Task: estimate the r²SCAN+rVV10 result for the reaction AsH2* → AsH* + H* (decomposition of an adsorbed fragment; the group's H moves to a surface Ge atom that is three or more bonds from its site, and its As atom bonds to a surface Ge atom that is two bonds from its site) at the two atoms of one dimer (Ge-AsH2 and Ge-H) on Ge(001)-(2×1) with no spectator adsorbates around the reaction site (2.56 nm² supercell) (remark: other bonds change too; the saddle covers only part of the step).
Answer: H-Ge distance at the transition state (a bond that the reaction forms) 1.75 Å, As-Ge distance at the transition state (a bond that the reaction forms) 3.61 Å, As-H distance at the transition state (a bond that the reaction breaks) 2.16 Å and lower bound on the transition state's imaginary frequency 865 cm-1